O adatom on H-terminated Ge(111), each top Ge atom bearing one H, surface concentration 0.80E14 cm-2 by HSE06-D3//r2SCAN+rVV10 (remark: not checked against measurements; at best metastable, as a reacted form is lower in r2SCAN+rVV10; a bond of the surface opens) => adsorption energy, negative when adsorption is favourable -4.33 eV, E(adsorbate/surface) − E(surface) − ½E(O₂) -1.62 eV
SiCl₂ on θ = 0.25 ML O (hcp hollows, 2×2) on Ru(0001), intact molecule, surface coverage 0.99 nm^-2 by r2SCAN+rVV10 (remark: a bond of the surface opens) => E_def(surface) 1.88 eV, ΔE_def of the adsorbate 0.12 eV, interaction term of the adsorption energy, with adsorbate and surface in their deformed geometries -5.70 eV, adsorption energy contribution from nonlocal vdW correlation -0.43 eV, ΔE_ZPE on adsorption 0.07 eV, largest harmonic wavenumber of the adsorbed species 809 cm-1